* Na2SiS3 (space group Cmc21): PBEsol atomic volume 24 Å³ per atom
* Sc2ZnO4 (space group R3m): r2SCAN lowest optical phonon frequency at Γ (imaginary shown as negative) 96.61 cm-1, mean κ_lat (T = 300 K) 7.691 W m-1 K-1, in-plane (⊥ c) lattice thermal conductivity at 300 K 8.478 W m-1 K-1, κ_L along the c axis at 300 K 6.115 W m-1 K-1, mean phonon thermal conductivity κ_ph at 300 K, excluding phonon-isotope scattering 7.761 W m-1 K-1
* Bi1 Li2 Sb1 Se4 (space group #10): r2SCAN mean Se-site bond distance (CN = 6) 2.876 Å
* As5 Ga6 P1 (space group #115): r2SCAN atomic volume 22 Å³ per atom
* Al2 Ga2 N3 Sb1 (space group #35): PBEsol (remark: without LO-TO splitting) highest Γ-point phonon frequency 548 cm-1
* Al3 Au2 Cu1 Y3 (space group #189): HSE06 calculated band-gap energy 0.0 eV
* Pt2 Se4 Te2 Ti1 (space group #164), uniaxial strain ∥ [11-20]: -2%: v2-sregTM N(E) within ~0.2 eV of E_F 0.363 states/eV per atom, spin polarisation near the Fermi level 40.38 %, largest atomic spin magnetic moment 0.197 μ_B
* Ba5 O15 V4 (space group #164): r2SCAN ρ 5.952 g cm⁻³, avg. NN distance r_NN 2.004 Å, a 5.628 Å, cell parameter along the c axis 11.50 Å, average distance from the V site to the atoms in its nearest-neighbour shell 1.849 Å